With r2SCAN+U, we obtain for Cu6FeO8 (Fm-3m) a nearest-neighbour Cu–O distance of 1.89 Å and a nearest-neighbour Fe–O distance of 2.18 Å.
With r2SCAN+rVV10, we obtain for C7H8Cl2Pt (C2/c) a nearest-neighbour C–H distance of 1.08 Å, a nearest-neighbour Pt–C distance of 2.14 Å and a nearest-neighbour Pt–Cl distance of 2.32 Å.
With r2SCAN+U, we obtain for Mo3P4O16 (P21/c) a nearest-neighbour P–O distance of 1.50 Å and a nearest-neighbour Mo–O distance of 1.92 Å.
With r2SCAN+rVV10, we obtain for Bi2IrSr6 (P-62m) a nearest-neighbour Sr–Ir distance of 3.18 Å and a nearest-neighbour Sr–Bi distance of 3.41 Å.